Simulation summary

r2SCAN+rVV10 run on W6TeI10 (R32) finished: density = 7.01 g/cm³, energy above competing phases = 17 meV/atom, cohesive energy = 4.12 eV/atom
r2SCAN run on ordered TiGe0.125Si0.875 (P-1, #2) finished: volume = 14.9 Å³ per atom
r2SCAN run on LaPS4 (I4_1/acd, #142) finished: bulk modulus = 36 GPa
r2SCAN+rVV10 run on Ga4Te3Se (P63/mmc), (0001) surface finished: surface energy = 0.12 J/m²
r2SCAN run on tetragonal cadmium diphosphide, V_Cd (q = 0), Cd-rich finished: formation energy = 3.01 eV
PBEsol run on LaSi (lanthanum monosilicide) (Cmcm, #63) finished: shear modulus = 41 GPa, Young's modulus = 103 GPa
PBEsol run on Ti2ReAl (Fm-3m), (110) surface finished: surface energy = 2.25 J/m²
TASK run on InLa3O6 (P2_1/c, #14) finished: calculated excess of the least direct gap over the band gap in TASK = 0.00 eV
PBEsol run on RuCoLi2Sb2 (P-4m2, #115) finished: bulk modulus = 57 GPa
r2SCAN+rVV10 run on SrTeO3 (P21/m) finished: formation energy = -2.15 eV per atom
r2SCAN run on Mo3Hf13N16 (Pm-3m, #221) finished: shear modulus = 133 GPa, Young's modulus = 345 GPa
r2SCAN run on CaInN (Pmma), neutral N vacancy finished: change of the net moment by a vacancy = 0.00 μB
HSE06 run on AgPH2 (P3_121, #152) finished: calculated least direct gap = 3.71 eV
SCAN run on Rh3LiO6 (C2/m, #12) (remark: the magnetic order is undecided) finished: largest atomic moment = 0.11 μB, magnetisation = 0.00 T, size of the spin polarisation at Fermi level = 0.00 %, lead of parallel spins over the best other order = -2 meV per magnetic atom
HSE06 run on Hf2ThO6 (C2/m, #12) finished: static dielectric constant = 16.7
r2SCAN run on GaMoGe (P6_122, #178) (remark: −0.85 eV on another face) finished: adsorption energy of O by r2SCAN = -1.15 eV
HSE06 run on SnCdCu2Te3Se (Cm, #8) finished: calculated band gap = 0.65 eV
r2SCAN run on LaCsTe2 (R-3m, #166), (0001) slab finished: surface energy = 0.33 J/m²
r2SCAN+rVV10 run on SnSr2 (Pnma, #62) finished: magnetic moment = 0.00 μB per atom
HSE06 run on Na2Cr2O7 (sodium bichromate) (P-1, #2) finished: calculated least direct gap = 4.13 eV
r2SCAN+rVV10 run on LiInZr2S6 (I41/amd) finished: density = 3.70 g/cm³, energy above competing phases = 27 meV/atom, cohesive energy = 4.97 eV/atom
r2SCAN run on ordered ZnSnAs0.5P1.5 (C2, #5), (1 0 1) slab finished: surface energy = 0.83 J/m²
r2SCAN+rVV10 run on Bi3Ti11Cs (P-3m1, #164) finished: formation energy = -0.17 eV per atom
r2SCAN+rVV10 run on CsLiUSe3 (Cmcm) finished: formation energy = -1.60 eV per atom
r2SCAN run on Y2Bi12PtRuO24 (P1) finished: calculated band gap = 0.88 eV
r2SCAN+rVV10 run on La2Sr2SiTe2Se (R-3m, #166) finished: calculated least direct gap = 0.32 eV
r2SCAN+rVV10, against HSE06's band edges run on BeZnS2 (Pmc2_1, #26), P_S finished: defect's acceptor level, above the valence-band top = 1.38 eV, defect's deepest level, from the nearer band edge = 1.38 eV, peak energy of the acceptor's emission = 2.67 eV, defect's classical barrier to capture = 5.01 eV
r2SCAN+rVV10 run on CdPb2S3 (C2/m, #12) finished: density = 7.17 g/cm³, energy above competing phases = 29 meV/atom, cohesive energy = 3.47 eV/atom
r2SCAN run on Co4ThCsGe4 (P4/mmm, #123) finished: formation energy = -0.26 eV per atom
r2SCAN+rVV10 run on tetragonal bismuth oxide iodide, (0 0 1) slab finished: surface energy = 0.14 J/m²
HSE06, as a correction to r2SCAN+rVV10 run on ferroelectric LiTaO3 (R3c), (11-20) surface, against: InP (remark: a learned potential puts a cut that couldn't be used 0.36 J/m² lower) finished: ionisation energy by HSE06 = 9.04 eV, electron affinity by HSE06 = 3.63 eV
r2SCAN run on W3Al (P4/mmm) finished: calculated band gap = 0.00 eV